LiTcF6 in Fm-3m, neutral F vacancy, 32-atom cell, from the pure elements | PET-MAD-S 1.6 (machine-learned potential) | formation enthalpy: 3.78 eV
ZrTe3, neutral Zr vacancy in a sheet, 32-atom cell, Te-rich | DFT-PBEsol | formation enthalpy: 1.54 eV